[r²SCAN + spin-orbit coupling + Boltzmann transport with a constant mean free path] BiIn₂ [P6₃/mmc], at the r2SCAN equilibrium geometry (remark: the same calculation in r2SCAN missed its lab check; without dispersion, so weakly bound layers or chains may lie too far apart; a component's sign depends on the scattering that is assumed): ordinary RH (B ∥ a, B → 0, 295 K) = -5.22 ×10⁻¹⁰ m³/C, RH (ordinary, B → 0, B ∥ c, T = 295 K, negative if electron-like) = -0.930 ×10⁻¹⁰ m³/C, directionally averaged low-field Hall coefficient R0 at T = 295 K = -3.79 ×10⁻¹⁰ m³/C
[r²SCAN-D4/SMD//B3LYP-D4] aqueous cleavage of the Si-O bond of Si(CH3)3-OSi(OH)3 (a cluster model of a silylated oxide or low-k film) by water (helped by H3PO4), 3 more waters included explicitly, 1 mol dm⁻³ etchant, proceeds directly with no adduct (remark: this method missed its lab check): Gibbs free energy of activation ΔG‡ at 25 °C for the greatest climb from the reactants or any previously reached minimum = 95.8 kJ/mol, log10 of the pseudo-first-order Eyring rate constant per bond in s⁻¹ at 25 °C and 1 mol/L etchant = -4.0
[transition-state theory on r²SCAN+rVV10] amorphous MoO3 with 4.1 OH per nm² (a model of molybdenum's native oxide), reaction O-H* + Ru(tmm)(CO)3 → O-Ru(CO)3(tmm·H)* (Ru(tmm)(CO)3 = tricarbonyl(trimethylenemethane)ruthenium) at a full inhibitor layer of (dimethylamino)trimethylsilane (bound by SiMe3(NMe2) + H* → SiC3H9* + C2H7N; 2.7 per nm²), less one molecule per cell,, 1.46 nm² cell, gas at 10 Pa (remark: not checked against measurements; a structure isn't fully relaxed; from a constrained structure, not a true saddle; one patch of a glass that a learned potential made; with estimated vibrations): kB T² d ln k/dT for the reaction from the adsorbed state at 250 °C = 0.69 eV, log10 of the frequency factor for reaction of the adsorbed molecule in s⁻¹ at 250 °C = 13.2, common logarithm of the forward reaction rate coefficient (per second, from the adsorbed state) at 250 °C = 6.5, log10(forward TOF / s⁻¹) at 250 °C, without the back reaction = 0.7
[r²SCAN] amorphous In-Ga-Zn oxide (In:Ga:Zn = 2:2:1), In atom (with a share of the trapped electrons; neighbours O at 2.13, 2.15, 2.16 and 2.44 Å; nearest metal Ga at 2.69 Å; 3.5 Å from the defect) at interstitial H (charge -1; as a hydroxyl; nearest metals Zn at 2.5 Å, In at 2.6 Å, In at 2.6 Å, Zn at 2.9 Å and Ga at 3.0 Å) (remark: such values missed their lab check, which had only other elements; a learned potential made the glass; metals trap two of the electrons, and in HSE06 such forms are almost never as stable as charge +1; includes a lasting rearrangement of the glass; the sign means little, as η is near 1): C_Q(¹¹⁵In) = 207 MHz, quadrupole asymmetry parameter η = 0.88